[HSE06] monoclinic HfO2 (P21/c), interstitial Co, net spin 1 μB at charge -2 and 0 μB at charge -3 (remark: one charge is never the lowest (negative U); may be a broken-symmetry spin state; such barriers missed their lab check, and real ones can be far lower): classical capture barrier from the configuration-coordinate curves (electron capture at charge -2) = 0.10 eV, Marcus capture barrier (electron capture at charge -2) = 0.10 eV